Calculated properties

HfTi4NbN6 [P3m1], Mn substituting for Ti (site 1 of 4), 1 in 16 by HSE06 (remark: doubtful: it includes the strain energy of another functional's geometry) → ΔE<sub>sub</sub> 2.82 eV
Ga<sub>3</sub>InN<sub>2</sub>As<sub>2</sub> [#160], P<sub>N</sub> defect (next to 3 Ga and 1 In), 1 out of 8 by PET-MAD-S 1.6 (machine-learned potential) → ΔE<sub>sub</sub> -1.14 eV
CdI2-type tin diselenide, B<sub>Sn</sub> defect, 1 out of 9 by HSE06+D3(BJ) (remark: doubtful: it includes the strain energy of another functional's geometry) → ΔE<sub>sub</sub> 3.01 eV
TiNb<sub>2</sub>Ta<sub>2</sub>C<sub>5</sub> [#160], vanadium dopant on a Nb site (site 2 of 2), 1 out of 8 by r²SCAN → ΔE<sub>sub</sub> 0.59 eV